Simulation summary

With HSE06, we obtain for B-doped wurtzite Ga0.75Sc0.25N with B on 16.7% of cation sites (stress-free, Ga28Sc12B8N48 SQS supercell, one configuration, monodomain) (remark: the same calculation in r2SCAN+rVV10 missed its lab check) a piezoelectric charge constant d33 of 8.9 pm/V, a piezoelectric charge constant d31 of -3.7 pm/V, a piezoelectric charge constant d15 of -2.3 pm/V and a d33,f of a substrate-clamped film along the c axis of 5.54 pm/V.
With LDA, we obtain for wurtzite AlN with Zn on 8.33% of the cation sites and V on 4.17% of the cation sites (stress-free, one quasi-random Al42Zn4V2N48 cell, single domain) (remark: the same calculation in r2SCAN+rVV10 missed its lab check) a piezoelectric charge constant d33 of 6.3 pm/V, a piezoelectric charge constant d31 of -2.6 pm/V, a piezoelectric charge constant d15 of -3.1 pm/V and a d33,f of a substrate-clamped film along the c axis of 4.51 pm/V.
With PBEsol, we obtain for orthorhombic Pca2_1 Hf0.5Zr0.5O2 with Y and Ti on 6.25% and 3.12% of the cation sites and compensating V_O on 1.56% of the O sites (cell and ions relaxed to zero stress, single Zr15Hf14Y2TiO63 SQS cell, single-domain state, 1 along the long axis, 3 along P measured from the fluorite phase) (remark: not checked against measurements) a piezoelectric charge constant d33 of -1.7 pm/V, a piezoelectric charge constant d31 of -2.4 pm/V, a piezoelectric charge constant d32 of -2.3 pm/V, a piezoelectric charge constant d15 of -2.1 pm/V, a piezoelectric charge constant d24 of 9.9 pm/V and a d33,f of a substrate-clamped film along the c axis of -3.22 pm/V.
With r²SCAN, we obtain for Si-doped wurtzite ZnO with Si on 2.08% of cation sites and charge-compensating vacancies on 2.08% of cation sites (stress-free, Zn46SiO48 SQS supercell, one configuration, monodomain) (remark: the same calculation in r2SCAN+rVV10 missed its lab check) a piezoelectric charge constant d33 of 11.9 pm/V, a piezoelectric charge constant d31 of -6.0 pm/V, a piezoelectric charge constant d15 of -13.1 pm/V and a d33,f of a substrate-clamped film along the c axis of 5.95 pm/V.
Calculations on the polar Pca2₁ phase of Hf0.5Zr0.5O2 with 12.5 cat.% Gd and compensating vacancies on 3.12% of O sites (cell and ions relaxed to zero stress, single Hf14Zr14Gd4O62 SQS cell, single-domain state, 1 along the long axis, 3 along P measured from the fluorite phase) with PBEsol (remark: not checked against measurements) yield a piezoelectric charge constant d33 of -1.4 pm/V, a piezoelectric charge constant d31 of 2.7 pm/V, a piezoelectric charge constant d32 of -3.4 pm/V, a piezoelectric charge constant d15 of 4.6 pm/V, a piezoelectric charge constant d24 of 11.3 pm/V and a d33,f of a substrate-clamped film along the c axis of -1.77 pm/V.
With r2SCAN+rVV10, we obtain for wurtzite AlN with substitutional Mg on 6.25% of cations, charge-compensated by N vacancies on 2.08% of the N sublattice (stress-free, Al45Mg3N47 SQS supercell, one configuration, monodomain) (remark: this method missed its lab check) a piezoelectric charge constant d33 of 6.4 pm/V, a piezoelectric charge constant d31 of -2.5 pm/V, a piezoelectric charge constant d15 of -3.0 pm/V and a d33,f of a substrate-clamped film along the c axis of 4.82 pm/V.
With r²SCAN, we obtain for wurtzite Al0.75Sc0.25N in which Be replaces 2.08% of the cations and O replaces 2.08% of the anions (stress-free, Al35Sc12BeN47O SQS supercell, one configuration, monodomain) (remark: the same calculation in r2SCAN+rVV10 missed its lab check) a piezoelectric charge constant d33 of 14.3 pm/V, a piezoelectric charge constant d31 of -5.3 pm/V, a piezoelectric charge constant d15 of -2.3 pm/V and a d33,f of a substrate-clamped film along the c axis of 8.91 pm/V.
With LDA, we obtain for Ga,Ta-codoped polar orthorhombic Hf0.5Zr0.5O2 (Pca2₁) with 3.12% Ga and 3.12% Ta on the cation sites (cell and ions relaxed to zero stress, single Hf15Zr15GaTaO64 SQS cell, single-domain state, 1 along the long axis, 3 along P measured from the fluorite phase) (remark: not checked against measurements) a piezoelectric charge constant d33 of -2.9 pm/V, a piezoelectric charge constant d31 of -2.1 pm/V, a piezoelectric charge constant d32 of -2.3 pm/V, a piezoelectric charge constant d15 of -2.4 pm/V, a piezoelectric charge constant d24 of 8.8 pm/V and a d33,f of a substrate-clamped film along the c axis of -4.37 pm/V.
Calculations on wurtzite-type AlN with magnesium substituted on 12.5% and molybdenum on 4.17% of the cation sites (stress-free, Al40Mg6Mo2N48 SQS supercell, one configuration, monodomain) with HSE06 (remark: the same calculation in r2SCAN+rVV10 missed its lab check) yield a piezoelectric charge constant d33 of 8.6 pm/V, a piezoelectric charge constant d31 of -3.1 pm/V, a piezoelectric charge constant d15 of -2.5 pm/V and a d33,f of a substrate-clamped film along the c axis of 6.25 pm/V.
With LDA, we obtain for charge-compensated wurtzite Al0.83Sc0.17N with 4.17% of the cation sites and 4.17% of the N sites vacant (stress-free, Al38Sc8N46 SQS supercell, one configuration, monodomain) a piezoelectric charge constant d33 of 20.9 pm/V, a piezoelectric charge constant d31 of -7.3 pm/V, a piezoelectric charge constant d15 of -3.0 pm/V and a d33,f of a substrate-clamped film along the c axis of 12.28 pm/V.
With PBEsol, we obtain for wurtzite AlN with Ca on 33.3% of the cation sites and Ta on 16.7% of the cation sites (stress-free, one quasi-random Al24Ca16Ta8N48 cell, single domain) (remark: the same calculation in r2SCAN+rVV10 missed its lab check; uncertain, as one strain is very soft; functionals disagree widely) a piezoelectric charge constant d33 of 40.1 pm/V.
Calculations on the polar Pca2₁ phase of ZrO2 with 18.8 cat.% Sc and compensating vacancies on 4.69% of O sites (cell and ions relaxed to zero stress, single Zr26Sc6O61 SQS cell, single-domain state, 1 along the long axis, 3 along P measured from the fluorite phase) with r²SCAN (remark: not checked against measurements; a more distorted form of the stress-free polar phase is lower; functionals disagree widely) yield a piezoelectric charge constant d33 of 1.0 pm/V and a d33,f of a substrate-clamped film along the c axis of 0.99 pm/V.
With HSE06, we obtain for wurtzite AlN with Be on 12.5% of the cation sites and Hf on 12.5% of the cation sites (stress-free, one quasi-random Al36Be6Hf6N48 cell, single domain) (remark: the same calculation in r2SCAN+rVV10 missed its lab check) a piezoelectric charge constant d33 of 12.0 pm/V, a piezoelectric charge constant d31 of -4.7 pm/V, a piezoelectric charge constant d15 of -1.7 pm/V and a d33,f of a substrate-clamped film along the c axis of 7.68 pm/V.
With r²SCAN, we obtain for La-doped wurtzite GaN with La on 25% of cation sites (stress-free, Ga36La12N48 SQS supercell, one configuration, monodomain) (remark: the same calculation in r2SCAN+rVV10 missed its lab check) a piezoelectric charge constant d33 of 7.2 pm/V, a piezoelectric charge constant d31 of -4.2 pm/V, a piezoelectric charge constant d15 of -9.4 pm/V and a d33,f of a substrate-clamped film along the c axis of 3.83 pm/V.
With LDA, we obtain for polar orthorhombic (Pca21) Hf0.5Zr0.5O2 with Lu on 3.12% of the cation sites and Ta on 3.12% of the cation sites (stress-free, one quasi-random Hf15Zr15LuTaO64 cell, single domain, axis 1 the long one and 3 along the polarization as counted from fluorite) (remark: not checked against measurements) a piezoelectric charge constant d33 of -3.0 pm/V, a piezoelectric charge constant d31 of -1.3 pm/V, a piezoelectric charge constant d32 of -2.2 pm/V, a piezoelectric charge constant d15 of -1.8 pm/V, a piezoelectric charge constant d24 of 8.2 pm/V and a d33,f of a substrate-clamped film along the c axis of -4.18 pm/V.
With r²SCAN, we obtain for HfO2:(Sc,F) in the polar Pca2₁ phase, 12.5% cation-site Sc and 6.25% anion-site F (cell and ions relaxed to zero stress, single Hf28Sc4O60F4 SQS cell, single-domain state, 1 along the long axis, 3 along P measured from the fluorite phase) (remark: not checked against measurements) a piezoelectric charge constant d33 of -1.2 pm/V, a piezoelectric charge constant d31 of -3.6 pm/V, a piezoelectric charge constant d32 of -1.9 pm/V, a piezoelectric charge constant d15 of -3.7 pm/V, a piezoelectric charge constant d24 of 5.5 pm/V and a d33,f of a substrate-clamped film along the c axis of -2.72 pm/V.
Calculations on wurtzite AlN with Ca on 25% of the cation sites and Zr on 25% of the cation sites (stress-free, one quasi-random Al24Ca12Zr12N48 cell, single domain) with HSE06 (remark: the same calculation in r2SCAN+rVV10 missed its lab check) yield a piezoelectric charge constant d33 of 38.6 pm/V, a piezoelectric charge constant d31 of -12.9 pm/V, a piezoelectric charge constant d15 of -3.5 pm/V and a d33,f of a substrate-clamped film along the c axis of 19.74 pm/V.
Calculations on the polar Pca2₁ phase of Hf0.5Zr0.5O2 with 3.12 cat.% Sr and compensating vacancies on 1.56% of O sites (cell and ions relaxed to zero stress, single Zr16Hf15SrO63 SQS cell, single-domain state, 1 along the long axis, 3 along P measured from the fluorite phase) with HSE06 (remark: not checked against measurements) yield a piezoelectric charge constant d33 of -1.5 pm/V, a piezoelectric charge constant d31 of -3.7 pm/V, a piezoelectric charge constant d32 of -2.5 pm/V, a piezoelectric charge constant d15 of -4.0 pm/V, a piezoelectric charge constant d24 of 5.7 pm/V and a d33,f of a substrate-clamped film along the c axis of -3.28 pm/V.
With LDA, we obtain for polar orthorhombic (Pca21) Hf0.5Zr0.5O2 with B on 6.25% of the cation sites and compensating vacancies on 1.56% of the O sites (stress-free, one quasi-random Hf15Zr15B2O63 cell, single domain, axis 1 the long one and 3 along the polarization as counted from fluorite) (remark: not checked against measurements; uncertain, as one strain is very soft) a piezoelectric charge constant d33 of -2.9 pm/V, a piezoelectric charge constant d31 of 0.3 pm/V, a piezoelectric charge constant d32 of -2.0 pm/V, a piezoelectric charge constant d15 of 0.7 pm/V and a piezoelectric charge constant d24 of 9.6 pm/V.
With r2SCAN+rVV10, we obtain for Ga-doped wurtzite Al0.75Sc0.25N with Ga on 25% of cation sites (stress-free, Al24Sc12Ga12N48 SQS supercell, one configuration, monodomain) (remark: this method missed its lab check) a piezoelectric charge constant d33 of 11.7 pm/V, a piezoelectric charge constant d31 of -4.5 pm/V, a piezoelectric charge constant d15 of -3.0 pm/V and a d33,f of a substrate-clamped film along the c axis of 7.30 pm/V.
Calculations on Nd-doped wurtzite GaN with Nd on 25% of cation sites (stress-free, Ga36Nd12N48 SQS supercell, one configuration, monodomain) with PBEsol (remark: the same calculation in r2SCAN+rVV10 missed its lab check) yield a piezoelectric charge constant d33 of 9.4 pm/V, a piezoelectric charge constant d31 of -4.8 pm/V, a piezoelectric charge constant d15 of -7.2 pm/V and a d33,f of a substrate-clamped film along the c axis of 5.21 pm/V.
Calculations on HfO2:(Al,F) in the polar Pca2₁ phase, 6.25% cation-site Al and 3.12% anion-site F (cell and ions relaxed to zero stress, single Hf30Al2O62F2 SQS cell, single-domain state, 1 along the long axis, 3 along P measured from the fluorite phase) with r2SCAN+rVV10 (remark: not checked against measurements) yield a piezoelectric charge constant d33 of -2.7 pm/V, a piezoelectric charge constant d31 of -5.7 pm/V, a piezoelectric charge constant d32 of -0.5 pm/V, a piezoelectric charge constant d15 of -11.8 pm/V, a piezoelectric charge constant d24 of 8.7 pm/V and a d33,f of a substrate-clamped film along the c axis of -4.20 pm/V.
Calculations on Sc-doped wurtzite AlN with Sc on 29.2% of cation sites (stress-free, Al34Sc14N48 SQS supercell, one configuration, monodomain) with r2SCAN+rVV10 yield a piezoelectric charge constant d33 of 17.1 pm/V, a piezoelectric charge constant d31 of -6.3 pm/V, a piezoelectric charge constant d15 of -2.5 pm/V and a d33,f of a substrate-clamped film along the c axis of 9.91 pm/V.
Calculations on Ga,Nb-codoped polar orthorhombic Hf0.5Zr0.5O2 (Pca2₁) with 12.5% Ga and 12.5% Nb on the cation sites (cell and ions relaxed to zero stress, single Hf12Zr12Ga4Nb4O64 SQS cell, single-domain state, 1 along the long axis, 3 along P measured from the fluorite phase) with LDA (remark: not checked against measurements; uncertain, as one strain is very soft; functionals disagree widely) yield a piezoelectric charge constant d33 of -2.5 pm/V.